| Formula | Space group | experiment | Method | Bulk modulus B0 [GPa] |
|---|---|---|---|---|
| orthorhombic AlWB | No. 63 | - | r2SCAN meta-GGA | 245 |
| rhombohedral AlBiCl6 | No. 146 | - | r2SCAN meta-GGA | 11 |
| Li2PdH3 | Immm | - | r2SCAN meta-GGA | 53 |
| Ta2Fe4GaAl | P4/mmm | - | r2SCAN meta-GGA | 241 |
| tetragonal AcB4 | No. 127 | - | r2SCAN meta-GGA | 161 |
| Mg3N2 | P-3m1 | - | r2SCAN meta-GGA | 119 |
| TlMnAuO5 | Pbam | - | r2SCAN+U | 115 |
| tetragonal Ga2CoCu5S8 | No. 119 | - | r2SCAN meta-GGA | 86 |
| hexagonal Zr2BP | No. 194 | - | DFT (PBEsol) | 158 |
| NiMnCr2O6 | R3 | - | r2SCAN+U | 223 |
| tetragonal Ga4Au3Cs | No. 123 | - | r2SCAN+rVV10 | 28 |
| rock-salt GeS | Fm-3m | GeS (alpha-SnS type, Pnma): bulk modulus = 40.7 GPa | r2SCAN meta-GGA | 68 |
| orthorhombic W3Sc2O12 | - | - | r2SCAN meta-GGA | 35 |
| Ti3SbB3O13 | R3 | - | r2SCAN meta-GGA | 149 |
| tetragonal Zn2Ir | No. 139 | - | r2SCAN meta-GGA | 174 |
| BeGeN2 | Pmc21 | - | r2SCAN meta-GGA | 212 |
| Mg5Te4S | I-4m2 | - | r2SCAN+rVV10 | 42 |
| Ag2ZnSnS4 | I-42m | - | r2SCAN meta-GGA | 62 |
| tetragonal BeCl2 | No. 137 | - | r2SCAN+rVV10 | 27 |
| trigonal IrAc4CTeI | No. 156 | - | r2SCAN meta-GGA | 46 |
| monoclinic IrReSi2 | No. 4 | - | r2SCAN meta-GGA | 205 |
| trigonal AgMgTmSb2 | No. 156 | - | r2SCAN+rVV10 | 63 |
| In2Ga2SnTe4 | C2 | - | r2SCAN+rVV10 | 31 |
| Zr8Al4C11 | P63/mmc | - | r2SCAN meta-GGA | 209 |
| Ta2NbMoCN3 | P3m1 | - | r2SCAN meta-GGA | 348 |
| Hf3TlC2 | P63/mmc | - | DFT (PBEsol) | 161 |
| orthorhombic Be3Li3As2P | No. 63 | - | r2SCAN meta-GGA | 54 |
| Ba2CaBi2 | Cmc21 | - | r2SCAN+rVV10 | 26 |
| orthorhombic GaZn2Cu3 | No. 51 | - | r2SCAN meta-GGA | 130 |
| rhombohedral Au3Ag3Ge10P12 | No. 160 | - | r2SCAN+rVV10 | 81 |
| tetragonal Zn5La2Si3 | No. 99 | - | DFT (PBEsol) | 91 |
| tetragonal MgK3P | No. 129 | - | r2SCAN meta-GGA | 9 |